Formula & Case & Method & Remark & Change in apparent activation energy relative to the clean surface, both measured from the gas phase [eV] \\
\hline
reaction H2* → 2 H* on Ru(0001) precovered with 1.9 dmbd per nm² & 1.59 nm² cell, dmbd: 2,3-dimethylbutadiene & r2SCAN+rVV10//rev-vdW-DF2 & the same calculation in rev-vdW-DF2 missed its lab check on clean surfaces' barriers; the clean surface's cell may differ in width & 0.04 \\
the reaction N2H4* → 2 NH2* on Mo(110) precovered with 1.7 (CH3)3CN per nm² & 1.75 nm² cell & r2SCAN+rVV10//rev-vdW-DF2 & the same calculation in rev-vdW-DF2 missed its lab check on clean surfaces' barriers; the clean surface's cell may differ in width & 0.04 \\
reaction Co(tmeda)Cl* → CoCl* + tmeda* on Co/Si-terminated CoSi(100) precovered with 15.4 Si per nm² & 1.56 nm² cell, tmeda: tetramethylethylenediamine & rev-vdW-DF2 & this method missed its lab check on clean surfaces' barriers; the saddle has no imaginary mode on a rigid slab; the surface itself rearranges; the layer is metastable; a lower path, on which other bonds change too, may exist; DFT didn't follow the whole path; the saddle is mainly another motion than the bond's breaking; it binds differently on the clean surface; the clean surface's cell may differ in width & 0.59 \\
the reaction AlH3(N(CH3)3)* → AlH3* + N(CH3)3* on Ir(111) precovered with 11.6 Al per nm² & 1.03 nm² cell & r2SCAN+rVV10//rev-vdW-DF2 & the same calculation in rev-vdW-DF2 missed its lab check on clean surfaces' barriers; the barrier may be too high, as the path starts above the reactants' lowest state; the saddle has no imaginary mode on a rigid slab; the search may have missed a lower arrangement of the layer; the clean surface's value is doubtful & 1.90 \\